DFT results

We ran ωB97M-V//r2SCAN+rVV10 on BCl2 adsorbed on α-cristobalite SiO2(101) with 4.9 single silanols per nm² (coverage 0.61 per nm², intact) (remark: the same calculation in r2SCAN+rVV10 missed its lab check; at best metastable, as a reacted form is lower in r2SCAN+rVV10) and found that its adsorption energy (negative if bound) is -0.77 eV.
When a Ga atom (bonded to 4 O; 3.37 Å from the defect) (the lower in coupling of 2 such) at interstitial H (charge -1; as a hydroxyl; nearest metals Ga at 2.5 Å, Ga at 2.5 Å, Zn at 2.6 Å, Zn at 3.0 Å and In at 3.3 Å) in amorphous InGaZnO4 is calculated with HSE06 on r2SCAN geometries (remark: such values missed their lab check; a learned potential made the glass; it may ionize in a larger cell; metals trap two of the electrons, and in HSE06 such forms are almost never as stable as charge +1; includes a lasting rearrangement of the glass), the quadrupole coupling C_Q of ⁷¹Ga is -23.1 MHz.